tetragonal AgCuHgSiS4 in No. 82, V(Hg) center
functional: r2SCAN with HSE06 band edges
remark: further charges may be stable
transition level above valence band (+2/-1): 0.08 eV
transition level below conduction band (+2/-1): 1.39 eV
transition level above valence band (-1/-2): 0.34 eV
transition level below conduction band (-1/-2): 1.12 eV

baddeleyite-type HfO2, F(i)-Ti(Hf) associate
functional: hybrid DFT (HSE06)
remark: Ti_Hf–F_i can rearrange into a lower defect
net spin moment (charge -1): 0 μB
net spin moment (charge -2): 1 μB
net spin moment (charge -3): 2 μB

(010)-oriented triclinic C14H16N2O8Zn surface in No. 2, terminated by half a plane of H over 2 H and O, from the bulk band edges
functional: r2SCAN+rVV10
ionization energy: 5.49 eV

trigonal GaSiS3 in No. 162
functional: r2SCAN+rVV10
calculated layer band gap: 2.11 eV
calculated layer least direct gap: 2.22 eV